Simulation summary

| compound | symmetry | system | observed | theory | remark | result |
|---|---|---|---|---|---|---|
| monoclinic NiY2Ge6 | Pm, No. 6 | Hf(Y) defect (10-fold site), site fraction 1/8 | - | r2SCAN+SOC | doubtful: it includes the strain energy of another functional's geometry | substitution energy 1.2 eV |
| tetragonal Ni5Cr (101) surface | P4/mmm, No. 123 | 9.5 Å thin film | - | PBEsol | - | computed bandgap 0.0 eV |
| triclinic Al2Ga4Ag6Se5S7 | P1, No. 1 | - | - | PBEsol | - | V/N 22 A^3/atom |
| monoclinic Ga5Zn2Ti5 | C2/m, No. 12 | Va(Zn)^{0} defect, 36-atom supercell, referenced to the pure elements | - | PBEsol | - | E_form 1.3 eV |
| orthorhombic AlRu4Ti3 | Fmmm, No. 69 | - | - | PET-OMat-S (machine-learned potential) | - | V/N 14 A^3/atom |
| monoclinic Al2In3PSb4 (010) surface | Cm, No. 8 | 6.6 Å thin film | - | LDA | - | IP 4.9 eV |
| tetragonal Ni8Hf (110) surface | I4/mmm, No. 139 | 10.7 Å thin film | - | PBEsol+DMFT | - | largest lasting magnetic moment of any d shell in the paramagnetic regime 0.382 Bohr magnetons; instantaneous d-shell moment (maximum over sites) 1.024 Bohr magnetons; effective mass enhancement 2.101 |
| orthorhombic InZnNO (010) surface | Pmc21, No. 26 | 11.6 Å thin film | - | TM | - | CBM depth below vacuum 5.1 eV |
| rhombohedral MnLa2MgO6 (11-20) surface | R-3, No. 148 | 11.0 Å thin film | - | HSE06 | - | specific surface energy 1.2 J/m² |
| orthorhombic Al2Au3 (100) surface | Pnma, No. 62 | 11.9 Å thin film | - | PET-OMat-S (machine-learned potential) | - | specific surface energy 1.0 J/m² |
| trigonal V2TaNa9Te12 | P3m1, No. 156 | - | - | r2SCAN+D3(BJ)-ATM | - | V/N 31 A^3/atom |
| zircon-type YbAsO4 | - | - | - | MACE-MPA-0 (machine-learned potential) | - | ΔEf -2.0 eV/atom |
| Hf2CS | R3m | - | - | r2SCAN | - | cell length a 3.360 Å; cell parameter along the c axis 18.22 Å |
| Hf2InB2 | Cmmm | (110) surface, 6.1 Å film | - | r2SCAN+SOC | - | specific surface energy 2.3 J/m² |
| LaPtGe3 | I4mm | (100) surface, 6.7 Å film | - | WC | - | density of states within about 0.2 eV of the Fermi energy 0.528 states/eV per atom |
| cubic ZnSe | - | - | band gap 2.8 eV (cubic) | HSE06 | - | computed max. energy gap near EF 2.421 eV; computed ε(lowest unoccupied) − ε(highest occupied) 2.421 eV |